{"formula": "tetragonal NbSiSe", "sg": "P4/nmm, No. 129", "case": "(001) biaxial strain, ε = -1.6%", "xc": "r2SCAN+D3(BJ)", "cell volume per atom [Å3/atom]": 18}
{"formula": "hexagonal MgZrTe₂", "sg": "P6₃/mmc, No. 194", "xc": "MACE-MPA-0+D3(BJ) (machine-learned potential)", "stiffness matrix element C44 [GPa]": 59.35, "Poisson's ratio from the Hill-averaged bulk and shear moduli": 0.256, "aggregate compressional wave velocity VP [km/s]": 4.526, "S-wave velocity of the polycrystalline material [km/s]": 2.591, "Debye characteristic temperature from elastic data [K]": 297.4}
{"formula": "RhSi", "sg": "C2/m", "xc": "mBEEF", "remark": "doubtful: it includes the strain energy of another functional's geometry", "ΔEf [eV atom⁻¹]": -0.8, "expt.": "RhSi (P213): formation enthalpy -122.17 kJ/mol"}
{"formula": "tetragonal Li₄ZrS₄", "sg": "I4̄2m, No. 121", "xc": "PET-OMAD-S (machine-learned potential)", "cell volume per atom [Å3/atom]": 21}
{"formula": "ZrIr2Si2", "sg": "I4/mmm", "xc": "HSE06", "average DOS within approximately ±0.2 eV of the Fermi level [states/eV per atom]": 0.257}
{"formula": "hexagonal CaMgGe", "sg": "P6̄2m, No. 189", "xc": "PET-OMat-S (machine-learned potential)", "lowest zone-centre optic mode frequency (negative when imaginary) [1/cm]": 109.6}
{"formula": "beta-Ga₂Se₃", "sg": "Cc, No. 9", "case": "strained +1.8% in shear between [100] and [010]", "xc": "r2SCAN", "CBM effective mass [m₀]": 0.18}
{"formula": "Hf4Ru3Co", "sg": "Pmmm", "case": "-1% biaxial strain in the (001) plane", "xc": "MS0", "total magnetic moment per atom [μB per atom]": 0.2}
{"formula": "tetragonal BaAu₂AlSn", "sg": "P4/nmm, No. 129", "case": "P = 0.5 GPa", "xc": "r2SCAN", "volume change [%]": -0.728}
{"formula": "infinite-layer SrCuO₂", "sg": "P4/mmm, No. 123", "xc": "MACE-MPA-0 (machine-learned potential)", "cell volume per atom [Å3/atom]": 14}
{"formula": "tetragonal Rb₂TlScCl₆", "sg": "P4/mmm, No. 123", "xc": "r2SCAN", "cell volume per atom [Å3/atom]": 33}
{"formula": "orthorhombic Au₃Cu", "sg": "Pmmn, No. 59", "xc": "PBEsol", "ΔEf [eV atom⁻¹]": 0.0, "expt.": "Au3Cu (phase not stated): formation enthalpy -16.1 kJ/mol, or -0.0417 eV/atom (298 K)"}
{"formula": "cubic Sr₂NbIrO₆", "sg": "Fm3̄m, No. 225", "xc": "HSE06", "calculated min. direct gap [eV]": 3.165}
{"formula": "monoclinic PtPdGeSi", "sg": "Pm, No. 6", "case": "-1% uniaxial strain parallel to [001]", "xc": "PBEsol", "average DOS within approximately ±0.2 eV of the Fermi level [states/eV per atom]": 0.247, "E(ε) − E(0) [meV per atom]": 0.651, "uniaxial stress (+ tensile, − compressive) [GPa]": -1.466}
{"formula": "Be5Fe", "sg": "F-43m", "case": "+1.5% uniaxial strain along [001]", "xc": "LDA", "average DOS within approximately ±0.2 eV of the Fermi level [states/eV per atom]": 0.557, "electron spin polarization in an energy window around EF [%]": -39.58, "largest atomic spin magnetic moment [μ_B]": 1.037, "magnetocrystalline anisotropy energy E_MCA (positive favors an easy axis) [meV per atom]": 0.001, "MAE density (easy axis if positive) [MJ/m³]": 0.028, "atomic orbital magnetic moment (most magnetic element) [μ_B]": 0.105}
{"formula": "RuAgF6", "sg": "R-3", "case": "+1.2% uniaxial strain along [0001]", "xc": "PBEsol", "total magnetic moment per atom [μB per atom]": 0.4}
{"formula": "rhombohedral InBN₂", "sg": "R3m, No. 160", "xc": "r2SCAN", "remark": "without LO-TO splitting", "highest optical phonon frequency at Γ [1/cm]": 1162}
{"formula": "rhombohedral Ag₆SbPTe₆", "sg": "R3m, No. 160", "xc": "PBE0@PBE", "calculated min. direct gap [eV]": 1.986}
{"formula": "orthorhombic Bi₂TeO₆", "sg": "Cmce, No. 64", "case": "(100) biaxial strain, ε = -2%", "xc": "GAM", "calculated min. direct gap [eV]": 1.530}
{"formula": "tetragonal Sr₃Lu₂O₅Te", "sg": "P4/mmm, No. 123", "xc": "HSE06", "incompressibility [GPa]": 97}
{"formula": "monoclinic Ge₂H₇NS", "sg": "Cc, No. 9", "xc": "HSE06", "remark": "doubtful: it includes the strain energy of another functional's geometry", "ΔEf [eV atom⁻¹]": -0.1}
{"formula": "orthorhombic Cs₂TlBr₃", "sg": "Immm, No. 71", "xc": "r2SCAN", "ΔEf [eV atom⁻¹]": -1.8}
{"formula": "orthorhombic CoNiAl₂", "sg": "Amm2, No. 38", "xc": "r2SCAN", "average DOS within approximately ±0.2 eV of the Fermi level [states/eV per atom]": 0.425, "⟨vF⟩ [10⁵ m/s]": 4.485}
{"formula": "Hf5AlC2", "sg": "P-6m2", "xc": "r2SCAN", "ΔEf [eV atom⁻¹]": -0.7}